Formula	Space group	Theory	ρ [g/cm³]	N(EF) [per eV per atom]
N₂SnTa	P6₃/mmc, #194	r2SCAN	9.90	0.25